DFT results

With HSE, we obtain for zircon-type yttrium orthovanadate a calculated Eg (direct) of 4.451 eV. In experiments on it, the band gap is 3.7 eV (phosphor host, Eu activated). With HSE06+D3, we obtain for H6O2ICl (space group R3m) (-3% biaxial strain in the (0001) plane) a calculated Eg (direct) of 5.554 eV, a strain energy of 2.430 meV per atom and an average of the two in-plane principal stresses (tension taken as positive) of -0.821 GPa.